Calculated properties

triclinic Hg3Sb2BrCl in P1, no. 1 was studied in DFT (LDA) (remark: doubtful: the cell and its end members may not have kept one structure), where its energy of mixing from Hg3Sb2Br2 and Hg3Sb2Cl2 in the P-1 structure equals 1.490 meV/atom.